Computed values

0.7 µm of AlP, doped to 1e15 cm⁻³; diode avalanche simulation with ionisation coefficients from HSE06-matched PBE bands and PBE phonons; electrical breakdown voltage 45.1 V
1.4 µm of Ga2AsP, doped to 1e15 cm⁻³; VASP (PBE); electrical breakdown voltage 47.7 V; log10 of the tunneling current at the breakdown voltage -9.78 A/cm²; threshold for impact ionisation by electrons 2.55 eV; electron drift velocity at breakdown 0.629 10⁷ cm/s; field at which the hole ionization coefficient β equals 10⁴ cm⁻¹ 0.343 MV/cm
10 µm of 3C-Ga3InN4, doped to 1e16 cm⁻³; Quantum ESPRESSO (PBE); electrical breakdown voltage 104 V; log10 of the tunneling current at the breakdown voltage -2.39 A/cm²; hole impact-ionization threshold E_th 1.73 eV
Ga4As3P (thickness 1.5 um, dopant conc. 1E+15 cm-3); VASP (PBE); electrical breakdown voltage 42.7 V; log10 of the tunneling current at the breakdown voltage -3.07 A/cm²; electron drift velocity at breakdown 0.589 10⁷ cm/s; field at which the hole ionization coefficient β equals 10⁴ cm⁻¹ 0.282 MV/cm